Simulation summary

| compound | symmetry | system | functional | remark | result | experiment |
|---|---|---|---|---|---|---|
| SbAlPAs | P3m1 | - | r2SCAN | doubtful: the cell is unstable against strain in DFT | elastic constant C11 110.7 GPa; elastic constant C12 36.19 GPa; elastic constant C13 5.37 GPa; elastic constant C33 22.32 GPa; elastic constant C44 -7.84 GPa | - |
| AgPt7 | #225 | - | GFN1-xTB (tight binding) | - | elastic constant C11 196.0 GPa; elastic constant C12 180.2 GPa; elastic constant C44 -1.82 GPa | - |
| Sn3Y | #225 | - | r2SCAN | doubtful: the cell is unstable against strain in DFT | elastic constant C11 10.16 GPa; elastic constant C12 79.37 GPa; elastic constant C44 2.22 GPa | - |
| Au4AsF | P-43m | - | PBEsol | doubtful: the cell is unstable against strain in DFT | elastic constant C11 57.68 GPa; elastic constant C12 64.97 GPa; elastic constant C44 -11.69 GPa | - |
| CdPbSe2 | #160 | - | SevenNet-l3i5 (machine-learned potential) | - | elastic constant C11 43.17 GPa; elastic constant C12 26.54 GPa; elastic constant C13 28.94 GPa; elastic constant C33 62.39 GPa; elastic constant C44 -0.41 GPa | - |
| TiN | Fm-3m | on the lattice of ScN | CHGNet 0.3.0 (machine-learned potential) | - | elastic constant C11 108.5 GPa; elastic constant C12 182.9 GPa; elastic constant C44 60.99 GPa | unstrained TiN (cubic, Fm-3m): C11 = 625 GPa, C12 = 165 GPa, C44 = 163 GPa |
| AsCaHg | #194 | - | PBEsol | doubtful: the cell is unstable against strain in DFT | elastic constant C11 54.82 GPa; elastic constant C12 114.4 GPa; elastic constant C13 24.16 GPa; elastic constant C33 47.62 GPa; elastic constant C44 23.65 GPa | - |
| AgCuPdSn | R3m | - | PET-OMat-S (machine-learned potential) | - | elastic constant C11 146.1 GPa; elastic constant C12 106.5 GPa; elastic constant C13 69.69 GPa; elastic constant C33 167.1 GPa; elastic constant C44 6.36 GPa | - |
| Cu2Se | #224 | - | LDA | - | elastic constant C11 67.93 GPa; elastic constant C12 68.91 GPa; elastic constant C44 -3.12 GPa | - |
| O2Sn | #154 | - | LDA | - | elastic constant C11 24.37 GPa; elastic constant C12 34.57 GPa; elastic constant C13 17.76 GPa; elastic constant C33 27.47 GPa; elastic constant C44 -11.11 GPa | - |
| AgCuN | #194 | - | PET-OMat-S (machine-learned potential) | - | elastic constant C11 120.9 GPa; elastic constant C12 272.2 GPa; elastic constant C13 69.32 GPa; elastic constant C33 106.4 GPa; elastic constant C44 7.10 GPa | - |
| C2Ta3 | #194 | - | PET-MAD-S 1.6 (machine-learned potential) | - | elastic constant C11 366.2 GPa; elastic constant C12 111.9 GPa; elastic constant C13 166.3 GPa; elastic constant C33 456.3 GPa; elastic constant C44 -2309 GPa | - |
| CoRu | #221 | on the lattice of CoFe | MACE-MPA-0 (machine-learned potential) | - | elastic constant C11 309.2 GPa; elastic constant C12 341.7 GPa; elastic constant C44 243.6 GPa | - |
| Er2CH2 | #119 | - | PET-OMat-S (machine-learned potential) | - | elastic constant C11 83.14 GPa; elastic constant C12 22.18 GPa; elastic constant C13 35.39 GPa; elastic constant C33 92.92 GPa; elastic constant C44 -4.37 GPa | - |
| Li8OSe3 | #221 | - | MACE-MPA-0 (machine-learned potential) | doubtful: the cell is unstable against strain in DFT | elastic constant C11 71.54 GPa; elastic constant C12 10.32 GPa; elastic constant C44 -31.00 GPa | - |
| GaN2Sc | #166 | on the lattice of ScInN2 | PET-OMAD-S (machine-learned potential) | - | elastic constant C11 251.9 GPa; elastic constant C12 68.93 GPa; elastic constant C13 11.57 GPa; elastic constant C33 287.5 GPa; elastic constant C44 21.00 GPa | - |
| SnZn4O5 | R3m | - | MACE-MPA-0 (machine-learned potential) | - | elastic constant C11 128.1 GPa; elastic constant C12 108.8 GPa; elastic constant C13 56.61 GPa; elastic constant C33 180.3 GPa; elastic constant C44 -38.80 GPa | - |
| CaIPZn | #160 | - | PBE | - | elastic constant C11 88.33 GPa; elastic constant C12 20.06 GPa; elastic constant C13 0.12 GPa; elastic constant C33 4.52 GPa; elastic constant C44 -0.06 GPa | - |
| AuInLi4Sn2 | #166 | - | PET-MAD-S 1.6 (machine-learned potential) | - | elastic constant C11 89.05 GPa; elastic constant C12 27.48 GPa; elastic constant C13 13.40 GPa; elastic constant C33 101.7 GPa; elastic constant C44 9.42 GPa | - |
| GaInN4Y2 | #160 | - | PBEsol | doubtful: the cell is unstable against strain in DFT | elastic constant C11 146.3 GPa; elastic constant C12 292.0 GPa; elastic constant C13 95.34 GPa; elastic constant C33 335.3 GPa; elastic constant C44 58.07 GPa | - |
| TaNbN2 | P4/mmm | - | MACE-MPA-0 (machine-learned potential) | - | elastic constant C11 400.6 GPa; elastic constant C12 403.4 GPa; elastic constant C13 206.5 GPa; elastic constant C33 583.8 GPa; elastic constant C44 -10.77 GPa | - |
| ZrSiC2 | R3m | - | PBEsol | doubtful: the cell is unstable against strain in DFT | elastic constant C11 283.5 GPa; elastic constant C12 93.79 GPa; elastic constant C13 96.72 GPa; elastic constant C33 362.4 GPa; elastic constant C44 -18.51 GPa | - |
| CoFeInMn | #216 | - | PET-OMat-S (machine-learned potential) | - | elastic constant C11 79.66 GPa; elastic constant C12 81.80 GPa; elastic constant C44 66.89 GPa | - |
| body-centered cubic Ti | - | - | PBEsol | doubtful: the cell is unstable against strain in DFT | elastic constant C11 99.80 GPa; elastic constant C12 119.3 GPa; elastic constant C44 40.26 GPa | - |